Calculated properties

Task: estimate the LAK on r²SCAN geometries result for an O atom (bonded to 2 In, 1 Ga and 1 Zn; 2.97 Å from the defect) at an O vacancy holding two H (charge +2; as one H on metal and a hydroxyl; the missing O was bonded to 2 In and 2 Zn; nearest metals In at 2.0 Å, In at 2.2 Å, Zn at 2.2 Å, Zn at 2.3 Å and Ga at 3.4 Å) in amorphous InGaZnO4 with a low mass density of 5.24 g cm⁻³ (remark: such values missed their lab check; a learned potential made the glass).
Answer: electric quadrupole coupling constant C_Q of the O-17 nucleus -2.18 MHz